DFT results

Task: estimate the r²SCAN on r²SCAN+rVV10 geometries result for a surface Cu atom (bonded to 9 Cu, and to Hf of the adsorbate; 0.3 Å below the adsorbate-free surface's top heavy atom) beside intact adsorbed HfBr4 on bare Cu(111) surface (coverage 1.14 per nm²).
Answer: Bader charge of Cu (ground state) -0.41 e and Bader charge of Cu (with the core hole, counting its charge) 0.05 e